TASK gives V_N near the Si3N4/GaN interface on the polar faces of GaN (in GaN, 3.9 Å from interface 1 (GaN (0001), Ga face, against Si3N4), 4 Ga neighbours) (remark: one site in one model; shallow levels aren't counted) a stable charge state q at EF = EV (GaN) of 1 e and a q (EF at GaN CBM) of -1 e. HISS predicts that a near-interface H_i at the GaN(0001)/Al2O3 interface (N-face (000-1) GaN/Al2O3 interface 2, 5.1 Å on the GaN side, bonded to 1 N in charge state +1, to 3 Ga in charge state -1) (remark: one site in one model; shallow levels aren't counted) has a stable charge state q at EF = EV (GaN) of 1 e and a q (EF at GaN CBM) of -1 e.